| Formula | Symmetry | Theory | Result |
|---|---|---|---|
| yttrium palladium silicide (YPdSi₃) | P2/m, #10 | r2SCAN | occupation n_4d per Y atom 2.2; mean energy of the filled yttrium 4d states measured from the Fermi level -2.72 eV; occupation n_4d per Pd atom 9.2; mean energy of the filled palladium 4d states measured from the Fermi level -4.67 eV; occupation n_3p per Si atom 2.8; mean energy of the filled silicon 3p states measured from the Fermi level -3.77 eV |
| cesium thorium bromide (Cs₂ThBr₆) | Fm-3m, #225 | r2SCAN+rVV10 | E_f -2.08 eV atom⁻¹ |